Calculated properties

ZrNF [No. 14] was studied in r2SCAN+D4, where its formation energy equals -2.9 eV/atom. hafnium nitride (Hf2N) [No. 164] was studied in r²SCAN, where its formation energy equals -1.4 eV/atom. Within r²SCAN, lanthanum gold silicide (LaAu2Si2) [No. 139] is found to have a formation energy of -0.7 eV/atom. NaIn(CO3)2 [No. 15] was studied in HSE, where its formation energy equals -1.6 eV/atom. Within r²SCAN, Nd2TiS5 [Pbam] is found to have a formation energy of -2.0 eV/atom. GeH2 [Pnma] was studied in r2SCAN+rVV10, where its formation energy equals 0.1 eV/atom. Within r²SCAN, Rb2LiAlF6 [I4/mmm] is found to have a formation energy of -3.4 eV/atom. Within r2SCAN+rVV10, tin telluride (SnTe) [No. 36] is found to have a formation energy of -0.3 eV/atom. When SnTe (Fm-3m) is measured, the formation enthalpy is -60.7 kJ/mol (298 K). Within r2SCAN+rVV10, AgNb2O4Br3 [No. 35] is found to have a formation energy of -2.0 eV/atom. Hg2GeO4 [Fddd] was studied in r2SCAN+rVV10, where its formation energy equals -1.1 eV/atom. Within r²SCAN, lithium osmium beryllium silicide (LiOs2Be7Si2) [No. 160] is found to have a formation energy of -0.3 eV/atom. RbAg3SeBr2 [No. 67] was studied in r²SCAN, where its formation energy equals -0.7 eV/atom. Pt3HgGa2 [P6/mmm] was studied in r²SCAN, where its formation energy equals -0.5 eV/atom. hafnium beryllium boride (Hf6Be15B8) [No. 225] was studied in r²SCAN, where its formation energy equals -0.2 eV/atom. Within r²SCAN, TaO(PO4) [P4/n] is found to have a formation energy of -2.8 eV/atom. Within optB88-vdW, Sr3AsP [R-3] is found to have a formation energy of -1.2 eV/atom. zirconium indium antimonide (Zr5InSb2) [No. 140] was studied in r2SCAN+rVV10, where its formation energy equals -0.7 eV/atom. β-GaSe [P63/mmc] was studied in r2SCAN+D4, where its formation energy equals -0.7 eV/atom. Experimentally, GaSe (phase not stated) has a formation enthalpy of -38 kcal/mol (298 K). barium copper zinc antimonide (Ba3CuZnSb3) [No. 38] was studied in r²SCAN, where its formation energy equals -0.9 eV/atom. Within r2SCAN+rVV10, CaI2·H2O [Imm2] is found to have a formation energy of -1.4 eV/atom. Within r2SCAN+rVV10, chromium selenide (Cr2Se3) [No. 12] is found to have a formation energy of -0.8 eV/atom. When Cr2Se3 (γ) is measured, the formation enthalpy is -246.7 kJ/mol (298 K). lead tin iodide (PbSnI4) [No. 12] was studied in rev-vdW-DF2, where its formation energy equals -0.6 eV/atom. Within r²SCAN, silver iron selenide (AgFeSe2) [No. 115] is found to have a formation energy of -0.3 eV/atom. AgIn2PS2 [No. 119] was studied in r2SCAN+rVV10, where its formation energy equals -0.5 eV/atom.